DFT results

We ran DFT-r2SCAN on Ta2OsB2 (space group P4/mnc, No. 128) and found that its size of the B NMR quadrupolar coupling CQ is 0.342 MHz and its highest ν_NQR(B) is 0.172 MHz.